Calculated properties

indium zinc oxide (amorphous, 1 In per 3 Zn), O atom (bonded to 1 In and 3 Zn; 3.40 Å from the defect) at an O vacancy holding one H (charge +1; as H on metal; the missing O was bonded to 3 In and 1 Zn; nearest metals Zn at 2.0 Å, In at 2.1 Å, In at 2.2 Å, In at 2.7 Å and Zn at 2.8 Å)
functional: r2SCAN
remark: not checked against measurements; a learned potential made the glass; without the cell's charged background, about 0.2 eV higher per unit of positive charge; with the core hole its sign may differ
initial-state O 1s core-level binding energy shift relative to the O average in the defect-free film: 0.13 eV
initial-state O 1s core-level shift (CLS) from the same atom's binding energy in the pristine structure: 0.15 eV

low-density a-InGaZnO4 (ρ = 5.24 g/cm³), O atom (bonded to 1 In, 1 Ga and 1 Zn; 2.26 Å from the defect) at interstitial H (charge -1; as H on metal; nearest metals Ga at 1.6 Å, Ga at 1.8 Å, Ga at 2.6 Å, Zn at 2.7 Å and Zn at 3.4 Å)
functional: r2SCAN
remark: not checked against measurements; a learned potential made the glass; usually not the lowest form at this charge; without the cell's charged background, about 0.2 eV higher per unit of positive charge; with the core hole its sign may differ
initial-state O 1s core-level binding energy shift relative to the O average in the defect-free film: -0.32 eV
initial-state O 1s core-level shift (CLS) from the same atom's binding energy in the pristine structure: -0.22 eV

amorphous mixed oxide of indium, gallium and zinc in the atomic proportions 1:1:4, O atom (bonded to 1 Ga and 3 Zn; 3.59 Å from the defect) at interstitial H (charge -1; as H on metal; nearest metals Ga at 1.6 Å, In at 2.2 Å, Zn at 2.5 Å, In at 3.4 Å and Ga at 3.5 Å)
functional: r2SCAN
remark: not checked against measurements; a learned potential made the glass; usually not the lowest form at this charge; includes a lasting rearrangement of the glass; without the cell's charged background, about 0.2 eV higher per unit of positive charge; with the core hole its sign may differ
initial-state O 1s core-level binding energy shift relative to the O average in the defect-free film: 0.25 eV
initial-state O 1s core-level shift (CLS) from the same atom's binding energy in the pristine structure: 0.07 eV

amorphous In2O3, O atom (bonded to 4 In; 2.95 Å from the defect) at interstitial H (charge -1; as H on metal; nearest metals In at 2.0 Å, In at 2.0 Å, In at 2.6 Å, In at 2.8 Å and In at 3.4 Å)
functional: r2SCAN
remark: not checked against measurements; a learned potential made the glass; usually not the lowest form at this charge; without the cell's charged background, about 0.2 eV higher per unit of positive charge; with the core hole its sign may differ
initial-state O 1s core-level binding energy shift relative to the O average in the defect-free film: 0.60 eV
initial-state O 1s core-level shift (CLS) from the same atom's binding energy in the pristine structure: 0.03 eV

amorphous mixed oxide of indium, gallium and zinc in the atomic proportions 1:4:1, O atom (bonded to 3 Ga; 3.56 Å from the defect) at an O vacancy holding one H (charge +1; as H on metal; the missing O was bonded to 3 Ga; nearest metals Ga at 1.8 Å, Ga at 2.0 Å, Ga at 2.1 Å, Ga at 2.8 Å and Ga at 3.4 Å)
functional: r2SCAN
remark: not checked against measurements; a learned potential made the glass; without the cell's charged background, about 0.2 eV higher per unit of positive charge; with the core hole its sign may differ
initial-state O 1s core-level binding energy shift relative to the O average in the defect-free film: 0.56 eV
initial-state O 1s core-level shift (CLS) from the same atom's binding energy in the pristine structure: 0.36 eV

amorphous mixed oxide of indium, gallium and zinc in the atomic proportions 1:3:2, O atom (bonded to 1 In, 1 Ga and 2 Zn; 3.79 Å from the defect) at an O vacancy holding two H (charge +2; as one H on metal and a hydroxyl; the missing O was bonded to 1 Ga and 3 Zn; nearest metals Ga at 1.7 Å, Zn at 2.1 Å, Zn at 2.2 Å, Zn at 2.7 Å and Ga at 3.0 Å)
functional: r2SCAN
remark: not checked against measurements; a learned potential made the glass; includes a lasting rearrangement of the glass; without the cell's charged background, about 0.2 eV higher per unit of positive charge; with the core hole its sign may differ
initial-state O 1s core-level binding energy shift relative to the O average in the defect-free film: -0.22 eV
initial-state O 1s core-level shift (CLS) from the same atom's binding energy in the pristine structure: -0.14 eV

amorphous mixed oxide of indium, gallium and zinc in the atomic proportions 1:1:2, O atom (bonded to 1 Ga and 2 Zn; 2.97 Å from the defect) at interstitial H (charge -1; as a hydroxyl; nearest metals Ga at 2.3 Å, Zn at 2.4 Å, Zn at 2.5 Å, Ga at 2.6 Å and In at 2.8 Å)
functional: r2SCAN
remark: not checked against measurements; a learned potential made the glass; metals trap two of the electrons, and in HSE06 such forms are almost never as stable as charge +1; includes a lasting rearrangement of the glass; without the cell's charged background, about 0.2 eV higher per unit of positive charge; with the core hole its sign may differ
initial-state O 1s core-level binding energy shift relative to the O average in the defect-free film: 0.24 eV
initial-state O 1s core-level shift (CLS) from the same atom's binding energy in the pristine structure: 0.07 eV

indium zinc oxide (amorphous, 1 In per 5 Zn), O atom (bonded to 2 In and 1 Zn; to 2 In and 2 Zn without the defect; 2.70 Å from the defect) at interstitial H (charge -1; as H on metal; nearest metals Zn at 1.6 Å, Zn at 1.7 Å, Zn at 2.7 Å, Zn at 2.7 Å and Zn at 2.8 Å)
functional: r2SCAN
remark: not checked against measurements; a learned potential made the glass; usually not the lowest form at this charge; without the cell's charged background, about 0.2 eV higher per unit of positive charge; with the core hole its sign may differ
initial-state O 1s core-level binding energy shift relative to the O average in the defect-free film: -0.20 eV
initial-state O 1s core-level shift (CLS) from the same atom's binding energy in the pristine structure: -0.51 eV

amorphous mixed oxide of indium, gallium and zinc in the atomic proportions 2:1:1, O atom (bonded to 2 In and 1 Ga; 2.95 Å from the defect) at interstitial H (charge -1; as H on metal; nearest metals Zn at 1.6 Å, In at 1.8 Å, In at 3.2 Å, In at 3.4 Å and Ga at 3.5 Å)
functional: r2SCAN
remark: not checked against measurements; a learned potential made the glass; usually not the lowest form at this charge; includes a lasting rearrangement of the glass; without the cell's charged background, about 0.2 eV higher per unit of positive charge; with the core hole its sign may differ
initial-state O 1s core-level binding energy shift relative to the O average in the defect-free film: 0.59 eV
initial-state O 1s core-level shift (CLS) from the same atom's binding energy in the pristine structure: 0.31 eV

indium gallium oxide (amorphous, 3 In per 1 Ga), O atom (bonded to 4 In; 3.49 Å from the defect) at interstitial H (charge -1; as a hydroxyl; nearest metals In at 2.6 Å, In at 2.6 Å, In at 3.2 Å, Ga at 3.2 Å and In at 3.3 Å)
functional: r2SCAN
remark: not checked against measurements; a learned potential made the glass; it may ionize in a larger cell; metals trap two of the electrons, and in HSE06 such forms are almost never as stable as charge +1; without the cell's charged background, about 0.2 eV higher per unit of positive charge; with the core hole its sign may differ
initial-state O 1s core-level binding energy shift relative to the O average in the defect-free film: -0.11 eV
initial-state O 1s core-level shift (CLS) from the same atom's binding energy in the pristine structure: -0.03 eV

indium zinc oxide (amorphous, 5 In per 1 Zn), O atom (bonded to 2 In and 1 Zn; to 3 In and 1 Zn without the defect; 3.85 Å from the defect) at an O vacancy holding two H (charge 0; as two H on metals; the missing O was bonded to 4 In and 1 Zn; nearest metals Zn at 1.7 Å, In at 2.4 Å, In at 2.6 Å, In at 2.7 Å and In at 2.7 Å)
functional: r2SCAN
remark: not checked against measurements; a learned potential made the glass; with the core hole its sign may differ
initial-state O 1s core-level binding energy shift relative to the O average in the defect-free film: -1.01 eV
initial-state O 1s core-level shift (CLS) from the same atom's binding energy in the pristine structure: -0.14 eV

amorphous mixed oxide of indium, gallium and zinc in the atomic proportions 3:1:1, O atom (bonded to 3 In; 2.85 Å from the defect) at interstitial H (charge -1; as a hydroxyl; nearest metals In at 2.7 Å, In at 2.7 Å, In at 3.0 Å, In at 3.3 Å and In at 3.5 Å)
functional: r2SCAN
remark: not checked against measurements; a learned potential made the glass; it may ionize in a larger cell; metals trap two of the electrons, and in HSE06 such forms are almost never as stable as charge +1; without the cell's charged background, about 0.2 eV higher per unit of positive charge; with the core hole its sign may differ
initial-state O 1s core-level binding energy shift relative to the O average in the defect-free film: 0.11 eV
initial-state O 1s core-level shift (CLS) from the same atom's binding energy in the pristine structure: -0.05 eV